Within harmonic transition-state theory on r²SCAN+rVV10//rev-vdW-DF2, RuH* + * → Ru* + H* on Ru(0001), with * a surface site (remark: the same calculation in rev-vdW-DF2 missed its lab check on barriers) is found to have a log10 k_fwd (s⁻¹) at 200 °C of 11.7, a log10 k_fwd (s⁻¹) at 300 °C of 12.0, a log10 k_fwd (s⁻¹) at 400 °C of 12.2 and a log10 of the reverse rate constant in s⁻¹ at 300 °C, per site at unit coverages of 10.0.
Within harmonic transition-state theory on r²SCAN+rVV10//rev-vdW-DF2, the reaction Al(N(CH3)2)(CH3)* → Al(CH3)* + N(CH3)2* on Mo(321) (remark: the same calculation in rev-vdW-DF2 missed its lab check on barriers) is found to have a log10 k_fwd (s⁻¹) at 200 °C of 11.6, a log10 k_fwd (s⁻¹) at 300 °C of 11.9, a log10 k_fwd (s⁻¹) at 400 °C of 12.1 and a log10 of the reverse rate constant in s⁻¹ at 300 °C, per site at unit coverages of 5.6.